1. rhombohedral GST-124 (R3m), arsenic dopant on a germanium site: HSE06 ε(0/+1) − E_v 0.40 eV, E_c − ε(0/+1) 0.00 eV